Calculated properties

compound, space group, case, method, remark, result
monoclinic HfO2, #14, "(V(O)–Sc(Hf)) defect complex, charge +2, spin 1/2, on the O site with 3 Hf at a mean 2.08 Å, about C1 symmetry, nucleus: Sc with 6 O at 2.04 to 2.17 Å, part of the defect, 2.17 Å from the atom with the most spin", PBEsol on HSE06 geometries, transition-metal guests' couplings missed their lab check, Fermi contact hyperfine coupling of ⁴⁵Sc -9.41 MHz; anisotropic hyperfine constant b of ⁴⁵Sc (A∥ = a + 2b) 1.21 MHz
Ni(PF3)3/NiAl(100) (Al-terminated), -, -, rev-vdW-DF2, "this method missed its lab check; some starts fell apart, so it may be short-lived", "formation energy taking Ni(s), HF(g), PH3(g) and H2(g) as the reference states -7.36 eV"
B–N bond breaking in the BN model cluster B(NH2)2–NHB(NH2)2 by OH⁻ in water, -, "3 additional explicit water molecules, 1 M etchant, associative mechanism", PBE0-D3(BJ)/SMD//B3LYP-D4, this method missed its lab check; the change with temperature is unreliable, "log10 k (Eyring, per bond, k in s⁻¹, 80 °C, 1 M etchant) -3.5"
the gas-phase dissociative electron attachment e⁻ + Pt(CO)2(NCMe) → Pt(CO)(NCMe)⁻ (rearranged) + CO, -, NCMe: acetonitrile, r2SCAN-D4//ωB97X-D3(BJ), not checked against measurements, thermochemical threshold at 0 K 0.21 eV